[r²SCAN] Na9Be3B10O21(BO3) (R3): electronic part of the relative permittivity (ε_el) = 2.26, lowest optical phonon frequency at Γ = 50 1/cm, wavenumber of the highest vibrational mode at the Brillouin zone center with TO–LO splitting = 1439 1/cm, mean polar phonon frequency = 119 1/cm
[PBE0] HfO2 (I4/m): electronic part of the relative permittivity (ε_el) = 3.08, lowest optical phonon frequency at Γ = 12 1/cm, wavenumber of the highest vibrational mode at the Brillouin zone center with TO–LO splitting = 815 1/cm [expt.: HfO2 (phase not stated): electronic permittivity 4 (from refractive index squared)]